DFT results

formula  symmetry  system  method  remark  result
AgC4N3  Ima2  Ge substituting for N (site 1 of 2), 1 in 12  r²SCAN+D3(BJ)-ATM  -  net spin moment of the cell 1 μB; largest spin moment on one atom 0.069 μB
trigonal PtNi3Cu2Al4  P3m1  -  r2SCAN meta-GGA  -  density of states within about 0.4 eV of the Fermi level 0.468 states/eV per atom
orthorhombic MgCu2SiTe2S2  Pmn2_1  -  HSE06 hybrid DFT  -  mean distance from Te to its 4 nearest neighbours 2.616 Å
monoclinic Pb4Sn3S6Se  Cm  neutral lead vacancy (V_Pb) (site 1 of 4), 42 atoms/cell  SCAN  -  calculated widest gap near the Fermi level 0.435 eV; calculated gap between filled and empty levels 0.000 eV
trigonal CsScCdCl6  P312  neutral cadmium interstitial (Cd_i), 27 atoms/cell  HSE06 hybrid DFT  -  largest shift of a host atom 0.278 Å
ScSi2TaO8  I-4  neutral Si vacancy (site 1 of 2), 48-atom cell  r2SCAN meta-GGA  -  calculated gap between filled and empty levels 1.359 eV
monoclinic VAu  P2_1/m  (100)-oriented surface, 10.9 Å thick film  r2SCAN meta-GGA  -  calculated band gap 0.00 eV
cubic Cr4SnS8  F-43m  (001)-oriented surface, 10.0 Å thick film  DFT (PBEsol)  -  net magnetic moment 0.88 μB per atom
tetragonal Y5SnTe4  I4/m  neutral tellurium vacancy (V_Te), 30-atom simulation cell, with respect to the elemental phases  DFT-LDA  doubtful: it includes the strain energy of another functional's geometry  formation energy 4.25 eV
triclinic Sn2Ge4SeTe5  P1  neutral tellurium vacancy (V_Te) (site 3 of 5), 24-atom simulation cell, with respect to the elemental phases  DFT-LDA  -  formation energy 2.00 eV
Sr2RuH6  Fm-3m  (110) surface, 10.6 Å film  TPSS  doubtful: it includes the strain energy of another functional's geometry  surface energy 0.70 J/m²
tetragonal Ta5W  P4/mmm  (110)-oriented surface, 4.6 Å thick film  PET-OMat-S (machine-learned potential)  -  surface energy 2.38 J/m²
hexagonal FeCo7  P-6m2  (11-20)-oriented surface, 4.9 Å thick film  r2SCAN meta-GGA  doubtful: the cells may differ in a second way, such as a distortion that only some of them made, so their differences needn't come from the stated change  density of states within about 0.2 eV of the Fermi level 0.883 states/eV per atom
monoclinic LiBeN  P2_1/c  -  HISS  -  calculated band gap 4.56 eV
cubic HfAg3S4  P-43m  scandium replacing hafnium (Sc_Hf), 1 in every 4 substituted  DFT (PBEsol)  -  density of states within about 0.4 eV of the Fermi level 0.731 states/eV per atom
AuAg4  -  (001) film, ~10 Å thick ({100} of the parent cubic lattice), outermost Ag replaced by Pd  r2SCAN meta-GGA  -  density of states within about 0.2 eV of the Fermi level 0.458 states/eV per atom
monoclinic Au2Ag3Zn6  C2/m  (100)-oriented surface, 18.7 Å thick film  r2SCAN meta-GGA  -  density of states within about 0.2 eV of the Fermi level 0.275 states/eV per atom
rhombohedral Ta2Mo3  R-3m  -  HSE06 hybrid DFT  doubtful: it includes the strain energy of another functional's geometry  formation energy -0.21 eV per atom
Sr2Sb2Te  -  (101) film, thickness ≈ 12 Å, indices referred to the ordered cell  DFT (PBEsol)  -  lattice constant a 4.282 Å; lattice constant b 18.19 Å; mean distance to the nearest neighbour 3.130 Å; height between the outermost atoms 10.90 Å
rhombohedral LaCrAs2  R-3m  -  WC  doubtful: it includes the strain energy of another functional's geometry  formation energy -0.79 eV per atom
monoclinic strontium carbonate  P2_1/m  (010)-oriented surface, 7.6 Å thick film  HSE06 hybrid DFT  -  surface energy 0.70 J/m²
triclinic LaNiCu2  P-1  (001)-oriented surface, 6.0 Å thick film  DFT (PBEsol)  -  surface energy 1.40 J/m²
VCoNi2Si5  Imm2  (010) surface, 5.7 Å film  r2SCAN meta-GGA  -  surface energy 1.95 J/m²
orthorhombic TaCuGe  Pnma  (001)-oriented surface, 14.7 Å thick film  r2SCAN meta-GGA  -  surface energy 2.05 J/m²
cubic YRhCd4  F-43m  -  PET-OMat-S (machine-learned potential)  -  shear modulus (Hill average) 37.54 GPa; Young's modulus (Hill average) 97.77 GPa; elastic constant C11 126.9 GPa; elastic constant C12 60.19 GPa; elastic constant C44 40.61 GPa; highest zone-centre vibration of the computed cell 250.8 cm⁻¹
tetragonal CaMg2Au2  I4/mmm  hafnium replacing calcium (Hf_Ca), 1 in every 5 substituted  HSE06 hybrid DFT  -  density of states within about 0.4 eV of the Fermi level 0.398 states/eV per atom
orthorhombic Ti3TaW4  Cmm2  -  HSE06 hybrid DFT  doubtful: it includes the strain energy of another functional's geometry  formation energy 0.04 eV per atom
orthorhombic TiMoAl2  Imm2  (010)-oriented surface, 12.6 Å thick film  HSE06 hybrid DFT  -  work function 4.26 eV
TaRh2  I41/amd  (001) surface, 12.0 Å film  DFT (PBEsol)  -  calculated band gap 0.00 eV
ZrIn2Ga  I4/mmm  -  DFT (PBEsol)  -  elastic constant C13 46.70 GPa; elastic constant C33 172.3 GPa; elastic constant C44 65.95 GPa; Poisson's ratio (Hill average) 0.228; longitudinal speed of sound in a polycrystal 4.730 km/s; transverse speed of sound in a polycrystal 2.807 km/s
BaBiSb  C2/c  -  DFT (PBEsol)  -  density of states within about 0.4 eV of the Fermi level 0.511 states/eV per atom; energy of mixing from BaBi2 and BaSb2 in the Fd-3m structure 4.335 meV/atom
monoclinic Cu2SiTe3  Cc  -  DFT (PBEsol)  -  volume 25.4 Å³ per atom